Simulation summary

* Ba3ZnO4 [No. 38]: MS1 ΔH_f -2.22 eV atom⁻¹
* W2Ta3Ni [No. 123]: PET-OMat-S (machine-learned potential) isotropic shear modulus μ (Hill approximation) 58.25 GPa, Young's modulus E in the Hill approximation 160.5 GPa, Hill-averaged Poisson ratio 0.378, polycrystalline longitudinal elastic wave velocity v_l 4.250 km s⁻¹, S-wave velocity of the polycrystalline material 1.882 km s⁻¹, Θ_D (elastic) 249.3 K
* C52H32N6 [No. 2], under 1 GPa: SCC-DFTB+LJ (tight binding) theoretical energy band gap 1.81 eV
* wurtzite cadmium(II) telluride, [11-20]–[1-100] shear strain: +3.6%: rSCAN hole effective mass (harmonic mean over directions) 0.240 m_e, strain energy 1.886 meV per atom, shear stress 0.480 GPa; vs measured: unstrained CdTe (zincblende, F-43m): hole mass = 0.66 m_e (77 K)
* TiTaCu5Pt [No. 25], (001) biaxial strain, ε = -2.4%: HISS electronic density of states near the Fermi level (within about 0.2 eV) 0.469 states/eV per atom
* Ir2HgGa [Fm-3m]: r2SCAN ΔH_f 0.20 eV atom⁻¹
* Li2HPS4 [No. 1]: r²SCAN+D3(BJ) theoretical energy band gap 2.91 eV
* HfV2In [No. 123], with the lattice vectors of HfZr2In: AM05 magnetic moment 0.78 μB per atom
* WMoIr2Co4 [Amm2]: PBEsol B_0 317 GPa
* HgZnO2 [I41/amd]: PBEsol cell volume per atom 12.2 Å³ per atom
* Ag4CuAuV2Te8 [No. 119]: PET-OMat-S (machine-learned potential) ΔH_f -0.19 eV atom⁻¹
* VNbMoMn [No. 131]: SevenNet-l3i5 (machine-learned potential) ΔH_f -0.03 eV atom⁻¹
* B1 aluminium nitride, under uniaxial strain of -1% in the [110] direction: HSE06+BSE index of refraction n at a wavelength of 589 nm accounting for electron-hole attraction 2.359; vs measured: unstrained AlN (P63mc): refractive index = 2.15 (at 413.3 nm)
* ordered P2Te1.5S1.5 [No. 8]: rev-vdW-DF2 cell volume per atom 23.3 Å³ per atom
* NaCd2InS4 [No. 25]: HSE06 theoretical energy band gap 1.69 eV
* VMo2Si2C5 [P3m1]: SevenNet-l3i5 (machine-learned potential) cell volume per atom 11.5 Å³ per atom